Simulation summary

NbTaY6O14 (C2); hybrid DFT (HSE06) (remark: doubtful: it includes the strain energy of another functional's geometry); energy of mixing from Y3TaO7 and Y3NbO7 in the C2221 structure: -0.018 meV/atom